Compound	Space group	Functional	Intrinsic resistivity at 300 K [μΩ-cm]
AuCu3-type ScIn3	Pm-3m	DFT (PBEsol)	14.4
TlTaSe2	P63/mmc	DFT (PBEsol)	120.6
CaMg2Pt2	I4/mmm, No. 139	DFT (PBEsol)	8.3
Ti2SiC	P63/mmc	r2SCAN meta-GGA	17.6
YbGa	Pm-3m, No. 221	r2SCAN meta-GGA	15.3
LiRe2	P6_3/mmc, No. 194	DFT (PBEsol)	21.7
SrNiPt2Al2	Cmmm	DFT (PBEsol)	9.4
ThAg2	P6/mmm, No. 191	r2SCAN meta-GGA	20.6
SrYNi2P2	P6_3/mmc, No. 194	r2SCAN meta-GGA	19.0
SrCu	P6_3/mmc, No. 194	r2SCAN meta-GGA	11.9
NaBa(BH4)2	R-3m, No. 166	r2SCAN meta-GGA	120.6
CaMgBi2	P4/nmm, No. 129	DFT (PBEsol)	37.2